orthorhombic NbS8TaW2 in Imm2, V_{S}^{0} (site 2 of 4), 24-atom host supercell
functional: PBE+D3(BJ)
mean outward shift of the defect site's first shell of neighbours: 0.131 Å
largest shift of a host atom: 0.289 Å

In2NP in P3m1, (11-20) surface, 7.8 Å film
functional: HSE06 hybrid DFT
calculated band gap: 1.2 eV

trigonal Se in P3221, Sb_{Se}, 1-in-27 replacement
functional: HSE06 hybrid DFT
remark: doubtful
net spin moment of the cell: 0.000 μB
largest spin moment on one atom: 0.000 μB

chalcopyrite CuGaSe2 in I-42d, (1 1 0) slab, d_slab = 5.9 Å
functional: vdW-DF2
ionization potential: 5.5 eV

monoclinic Bi2Ni3Sn2 in C2/m
functional: r2SCAN meta-GGA
volume: 19 Å³ per atom

monoclinic AlBr3 in C2/m, two-dimensional (2D) nanosheet, 1 layer thick
functional: PBE+D3(BJ)
cleavage energy: 0.2 J/m²

Ta4HfNbC6 in Cmmm
functional: GGA-PBE
density: 12.93 g/cm³
mean distance to the nearest neighbour: 2.239 Å
lattice constant a: 4.505 Å
lattice constant b: 13.50 Å
lattice constant c: 4.508 Å
mean distance from Nb to its 6 nearest neighbours: 2.258 Å

Ga2NP in P3m1, (11-20) surface, 5.3 Å film
functional: GGA-PBEsol
ionization potential: 5.4 eV